First-principles data

| Crystal | System | Method | Remark | σ$_{peak}$ (O K-edge absorption, 1st of 4 peaks) [Mb] | σ$_{peak}$ (O K-edge, 2nd of 4 peaks) [Mb] | Photoabsorption cross-section σ at the 3rd of 4 O K-edge peaks [Mb] | O K-edge XAS intensity at the top of peak 4 of 4 (as a cross section) [Mb] |
|---|---|---|---|---|---|---|---|
| low-density a-InGaZnO$_4$ (ρ = 5.24 g/cm³) | O atom (of a hydroxyl; neighbours In at 2.14 Å (which has 6 O), In at 2.17 Å (5 O); H at 0.967 Å; 0.97 Å from the defect) at interstitial H (charge +1; as a hydroxyl; nearest metals In at 2.6 Å, In at 2.7 Å, Ga at 3.0 Å, Ga at 3.1 Å and Zn at 3.1 Å), 1 eV broadening applied, energy calibrant: measured ZnO peak | LAK with a full core hole on r2SCAN geometries | not checked against measurements; a learned potential made the glass | 1.21 | 0.83 | 0.58 | 0.38 |